DFT results

Compound	Case	Theory	Remark	N_s↑ − N_s↓ in the atom's PAW sphere [electrons]	p spin population ρ_p inside the atom's PAW sphere [electrons]	on-site d spin population (PAW sphere) [electrons]
amorphous InGaZnO4	In atom (neighbours O at 2.09, 2.17, 2.19, 2.20, 2.33 and 2.60 Å; nearest metal Ga at 3.13 Å; 4.62 Å from the defect) at an O vacancy (charge +1; the missing O was bonded to 1 In, 1 Ga and 2 Zn; nearest metals Ga at 1.8 Å, Zn at 2.1 Å, Zn at 2.1 Å, In at 2.7 Å and In at 3.2 Å)	LAK on r²SCAN geometries	a learned potential made the glass; this form is never the stable one in HSE06	0.001	0.001	0.000